Simulation summary

At the the study of adsorption in BEEF-vdW (on RPBE's structures) level, a (110) slab of Co3Fe5 (Im-3m, no. 229) shows a BEEF-vdW error estimate for E_ads(O) of 0.21 eV.